crystal & space group & functional & lowest ω$_{opt}$(Γ) (< 0 if imaginary) [1/cm] \\
\hline
Sc$_5$InN$_6$ & C2/m & PET-OMAD-S+D3(BJ) (machine-learned potential) & 130.9 \\
V$_2$Al$_5$ & P4/mbm & PET-MAD-S 1.6 (machine-learned potential) & 98.29 \\
TaNbRu$_2$ & P4/mmm & PBEsol & 113.7 \\
TiSnTe$_4$ & Imma & PET-OMAD-S (machine-learned potential) & 14.87 \\
TiSnPtSe$_6$ & Cm & PET-OMat-S+D3(BJ) (machine-learned potential) & 61.07 \\
Nb$_2$Mo$_3$ & C2/m & PBE & 146.6 \\
HfTiGe$_2$Si$_2$ & F222 & PET-OMat-S (machine-learned potential) & 116.0 \\
Al$_2$CO (aluminum monoxycarbide) & R3m & SevenNet-l3i5 (machine-learned potential) & 182.6 \\
InAl$_4$P$_3$As$_2$ & R3m & PET-OMat-S (machine-learned potential) & 47.56 \\
CoNiCu & I4mm & EAM (force field) & 165.8 \\
Ru2HgSi & P4/mmm & PBEsol & 92.55 \\
Ni$_2$PAs & P$\bar{6}$m2 & PET-OMat-S (machine-learned potential) & 122.1 \\